Relaxed structures from a DFT study of these cases:
- solid SeOF2; molecular crystal
- gaseous SeOF2

They can include metastable forms, forms that only their symmetry keeps from distorting, and reference structures, such as a clean host or a free molecule. Many lattices were held, and may come from another functional.

The crystal (SeOF2), relaxed in rev-vdW-DF2 with the lattice free:
{"group": "Pca2_1", "cell": {"a": 5.506, "b": 7.6, "c": 6.112}, "sites": [["F", "4a", 0.1276, 0.2728, 0.9811], ["F", "4a", 0.1651, 0.6038, 0.198], ["O", "4a", 0.2347, 0.908, 0.886], ["Se", "4a", 0.0406, 0.8136, 0.2529]]}

A free molecule (2 F, 1 O and 1 Se atoms), relaxed in rev-vdW-DF2:
4
pbc="F F F"
O 1.431 -0.42 -0.384
F -0.515 -0.168 1.456
F -0.75 1.095 -0.808
Se -0.166 -0.506 -0.265
